Crystal	Symmetry	System	Theory	Result
LN-type zinc metastannate	-	-	r2SCAN	phonon thermal conductivity κph in the direction where it is highest, from the Boltzmann equation with r2SCAN at 300 K 8.73 W/(m·K)
full-Heusler Fe2TiSi	-	-	r2SCAN	phonon thermal conductivity κph in the direction where it is highest, from the Boltzmann equation with r2SCAN at 300 K 78.45 W/(m·K)
tetragonal AgCuZnSiTe4	I-4	temperature: 300	r2SCAN+rVV10	phonon thermal conductivity κph in the direction where it is highest, from the Boltzmann equation with r2SCAN at 300 K 3.41 W/(m·K); isotropic average of the lattice thermal conductivity tensor at 300 K without isotopic disorder (phonon Boltzmann equation, r2SCAN meta-GGA) 3.37 W/(m·K); relative weight of four-phonon processes in the scattering of heat-conducting phonons at 300 K (r2SCAN Boltzmann transport) 18.4 %; phonon mean free path at 50% cumulative lattice thermal conductivity at 300 K (BTE, r2SCAN) 96.7 nm; BTE-calculated LTC along the a axis at 300 K using r2SCAN 3.41 W/(m·K); lattice thermal conductivity along the b axis at 300 K (BTE, r2SCAN) 3.41 W/(m·K)
TiGeO4	Cmmm	-	r2SCAN	phonon thermal conductivity κph in the direction where it is highest, from the Boltzmann equation with r2SCAN at 300 K 27.61 W/(m·K)